DFT results

DFT-PBEsol gives MoWGe2Si2 (Amm2) (1 + 1 superlattice) a mean distance from W to its 10 nearest neighbours of 2.656 Å.